## C6H4BBrO2 (space group C2/c), -2.25% biaxial strain in the (001) plane
rVV10 results
conduction-band effective mass: 1.36 m₀